Calculated properties

With DD-RSH-CAM, we obtain for Bi at the Si position in Si2ON2 (space group Cmc2_1) (remark: spin-orbit coupling matters here, and is left out; the host's gap may be too wide; this method missed its lab check) a transition level above valence band (+1/0) of 3.02 eV, a transition level below conduction band (+1/0) of 5.08 eV, a transition level above valence band (0/-1) of 3.58 eV, a transition level below conduction band (0/-1) of 4.53 eV, a transition level above valence band (-1/-4) of 6.86 eV and a transition level below conduction band (-1/-4) of 1.25 eV.
Calculations on Si on In's site in free-standing monolayer InSe with r2SCAN+rVV10 (remark: depends on the cell's size; such values missed their lab check) yield a transition level above valence band (0/-1) of 2.34 eV, a transition level below conduction band (0/-1) of -0.27 eV and a transition level relative to the vacuum level (0/-1) of -3.93 eV.
With r2SCAN with HSE06 band edges, we obtain for interstitial P in sellaite (MgF2) (remark: a lower state may be missing; the host's gap may be too narrow) a transition level above valence band (+1/0) of 5.84 eV, a transition level below conduction band (+1/0) of 3.62 eV, a transition level above valence band (0/-1) of 6.48 eV and a transition level below conduction band (0/-1) of 2.98 eV.
With HSE06, we obtain for free-standing 2H-MoSe2 monolayer with an C interstitial inside the layer (remark: such values missed their lab check) a transition level above valence band (+2/+1) of -0.32 eV, a transition level below conduction band (+2/+1) of 2.29 eV and a transition level relative to the vacuum level (+2/+1) of -6.04 eV.
With rev-vdW-DF2, we obtain for Se replacing one Mo atom in an isolated Janus MoSSe monolayer of 2H type (remark: such values missed their lab check) a transition level above valence band (+1/0) of 0.01 eV, a transition level below conduction band (+1/0) of 1.60 eV, a transition level relative to the vacuum level (+1/0) of -5.85 eV, a transition level above valence band (0/-1) of 1.19 eV, a transition level below conduction band (0/-1) of 0.42 eV and a transition level relative to the vacuum level (0/-1) of -4.67 eV.
With HSE06, we obtain for interstitial C in beta-Ga2O3 (space group C2/m) (spin magnetic moments of 1 and 0 μB in charge states -1 and -2, respectively) a transition level above valence band (-1/-2) of 3.76 eV and a transition level below conduction band (-1/-2) of 0.45 eV.
With r2SCAN+rVV10, we obtain for substitutional Cu on the Sn site in freestanding 1T-SnS2 monolayer (remark: such values missed their lab check) a transition level above valence band (0/-1) of 1.08 eV, a transition level below conduction band (0/-1) of 0.87 eV, a transition level relative to the vacuum level (0/-1) of -6.03 eV, a transition level above valence band (-1/-2) of 2.45 eV, a transition level below conduction band (-1/-2) of -0.49 eV and a transition level relative to the vacuum level (-1/-2) of -4.67 eV.
Calculations on F on Se's site beside a vacancy of Se in the same plane in free-standing monolayer 2H-WSe2 with dielectric-dependent range-separated hybrid r2SCAN (remark: such values missed their lab check) yield a transition level above valence band (-1/-2) of 2.77 eV, a transition level below conduction band (-1/-2) of -0.19 eV and a transition level relative to the vacuum level (-1/-2) of -3.00 eV.
Calculations on Pb at the C position in 4H-SiC (substitutional site 2b, coordination number 4 with Si ligands, mean bond length at the site 1.88 Å) with r2SCAN with HSE06 band edges (remark: spin-orbit coupling matters here, and is left out; an unsure finite-size correction; the host's gap may be too narrow) yield a transition level above valence band (+3/+2) of 0.44 eV and a transition level below conduction band (+3/+2) of 2.70 eV.
With G₀W₀@r2SCAN + r2SCAN relaxation energies, we obtain for interstitial Cl in HfSiO4 (space group I41/amd) (remark: a lower state may be missing; the guest may have taken a host atom's site; the host's gap may be too narrow; the carriers probably lie mostly on the host's atoms; not converged with the cell's size; not checked against measurements) a transition level above valence band (-1/-3) of 6.48 eV.
Calculations on interstitial Ti in c-BN with G₀W₀@r2SCAN + r2SCAN relaxation energies (remark: a lower state may be missing; less sure for a partly filled d or f shell; an unsure finite-size correction; the host's gap may be too narrow; not converged with the cell's size; not checked against measurements) yield a transition level above valence band (+4/+2) of 1.47 eV.
Calculations on an Pb atom inserted into amorphous Al2O3 (ensemble mean over amorphous models, lowest-energy site in each) with DD-PBE0 on r2SCAN geometries (remark: not checked against measurements; a learned potential made the glass; charge or spin leaves the guest in some cells) yield a transition level above valence band (+2/0) of 4.86 eV.
Calculations on Sb on Ge's site in free-standing monolayer GeS (puckered) with HSE06 (remark: such values missed their lab check) yield a transition level above valence band (+1/0) of 1.40 eV, a transition level below conduction band (+1/0) of 1.06 eV, a transition level relative to the vacuum level (+1/0) of -4.20 eV, a transition level above valence band (0/-1) of 1.69 eV, a transition level below conduction band (0/-1) of 0.77 eV and a transition level relative to the vacuum level (0/-1) of -3.90 eV.
Calculations on Ta at the Y position in cubic Y2O3 (space group Ia-3) (24d site, 6-fold O coordination, mean distance 2.28 Å) with G₀W₀@r2SCAN + r2SCAN relaxation energies (remark: spin-orbit coupling matters here, and is left out; less sure for a partly filled d or f shell; the host's gap may be too narrow; not converged with the cell's size; not checked against measurements) yield a transition level above valence band (+2/0) of 4.94 eV.
Calculations on Mg at the Hf position in polar orthorhombic HfO2 (space group Pca2_1) with DD-RSH-CAM (remark: a charge may not be stable) yield a transition level above valence band (+2/+1) of 0.46 eV, a transition level below conduction band (+2/+1) of 6.65 eV, a transition level above valence band (+1/0) of 1.60 eV, a transition level below conduction band (+1/0) of 5.50 eV, a transition level above valence band (0/-2) of 2.13 eV and a transition level below conduction band (0/-2) of 4.97 eV.
Calculations on Sb at the Be position in α-BeO with G₀W₀@r2SCAN + r2SCAN relaxation energies (remark: not converged with the cell's size; an unsure finite-size correction; a charge may not be stable; the host's gap may be too narrow; not checked against measurements) yield a transition level above valence band (-3/-4) of 9.99 eV and a transition level above valence band (-4/-5) of 10.04 eV.